Computed values

Ag4TeSe2S3 (C2/m) by BEEF-vdW (remark: doubtful: it includes the strain energy of another functional's geometry) => energy of formation 0.0 eV/atom
CuNiTe (P4/nmm, no. 129) by HSE06 (remark: doubtful: it includes the strain energy of another functional's geometry) => energy of formation -0.2 eV/atom
ZnAuY2 (Fm-3m, no. 225) by LDA (remark: doubtful: it includes the strain energy of another functional's geometry) => energy of formation -0.6 eV/atom
K3NbO2S2 (Fmm2) by MACE-MPA-0+D3(BJ) (machine-learned potential) (remark: doubtful: it relaxed to a cell whose proportions differ from the given one's by over 8%) => energy of formation -1.8 eV/atom
Zn4AgNi (C2/m, no. 12) by HSE06 (remark: doubtful: it includes the strain energy of another functional's geometry) => energy of formation -0.1 eV/atom
CoTaTe2 (P21/c, no. 14), freestanding sheet, 1L by LDA (remark: doubtful: it includes the strain energy of another functional's geometry) => energy of formation -0.2 eV/atom
In5NAs3Sb (R3m, no. 160) by r2SCAN+SOC (remark: doubtful: it includes the strain energy of another functional's geometry) => energy of formation -0.1 eV/atom
Na2Li2ZrO4 (C2/m) by r2SCAN => energy of formation -2.6 eV/atom
Zn2BaSi2O7 (Cmcm, no. 63) by MACE-MPA-0 (machine-learned potential) => energy of formation -2.6 eV/atom
Pd6Mg2B (Fm-3m, no. 225) by PET-OMat-S (machine-learned potential) => energy of formation -0.6 eV/atom
Ga3ScY4C4O4 (Pm, no. 6) by r2SCAN => energy of formation -1.7 eV/atom
Al4GaN5 (I-4, no. 82) by rSCAN (remark: doubtful: it includes the strain energy of another functional's geometry) => energy of formation -1.5 eV/atom
Sn3InAu6 (Cmc21, no. 36) by HSE06 (remark: doubtful: it includes the strain energy of another functional's geometry) => energy of formation -0.1 eV/atom
AlTi3 (Pmmn, no. 59) by r2SCAN => energy of formation -0.3 eV/atom; vs measured: AlTi3 (P63/mmc): formation enthalpy -101.2 kJ/mol (from fcc Al and alpha-Ti)
BiSeI (P21/m, no. 11), freestanding sheet, 1L by PBEsol+D3(BJ) (remark: doubtful: it includes the strain energy of another functional's geometry) => energy of formation -0.5 eV/atom
Zr5ScSn2 (I4/mmm) by PBEsol => energy of formation -0.4 eV/atom
Rb5Cl4I (C2/m) by PBEsol => energy of formation -1.9 eV/atom
BiSnCuTe3 (P21/m, no. 11) by r2SCAN => energy of formation -0.2 eV/atom
HgMgSe2 (Cm, no. 8) by N12 => energy of formation -0.6 eV/atom
InAl4GaP3Sb3 (Pm, no. 6) by PET-MAD-S 1.6 (machine-learned potential) => energy of formation -0.4 eV/atom
Al2Si2P3Br3 (P31m, no. 157), freestanding sheet, 1L by rev-vdW-DF2 => energy of formation -0.4 eV/atom
Sn4Nb3TaZr2Hf2 (C2, no. 5) by r2SCAN+D3(BJ)-ATM => energy of formation -0.4 eV/atom
Ni8W (I4/mmm, no. 139) by r2SCAN => energy of formation 0.0 eV/atom
tetragonal Y2Ge2O7 by SevenNet-0+D3(BJ) (machine-learned potential) => energy of formation -2.7 eV/atom
Zn4Cu4Hf (I4/mmm, no. 139) by LDA (remark: doubtful: it includes the strain energy of another functional's geometry) => energy of formation -0.1 eV/atom
La4ZnCd2HgSi4 (C2) by TM (remark: doubtful: it includes the strain energy of another functional's geometry) => energy of formation -0.6 eV/atom
CuSrBaO3 (C2/c, no. 15) by PBEsol (remark: doubtful: it relaxed to a cell whose proportions differ from the given one's by over 8%) => energy of formation -2.1 eV/atom
Ga2CaAsPO7 (R3, no. 146) by HSE06 => energy of formation -2.0 eV/atom
InIr2O6 (P-31m, no. 162) by PBEsol (remark: doubtful: the cell's symmetry or starting geometry may have kept it from a lower structure) => energy of formation -0.9 eV/atom
GaPd2Y (Pnma, no. 62) by LDA (remark: doubtful: it includes the strain energy of another functional's geometry) => energy of formation -0.9 eV/atom
Sn3GaCo2 (Fmm2, no. 42) by LDA (remark: doubtful: it includes the strain energy of another functional's geometry) => energy of formation -0.1 eV/atom
FeSrB (P4/nmm, no. 129) by PET-OMat-S (machine-learned potential) => energy of formation -0.2 eV/atom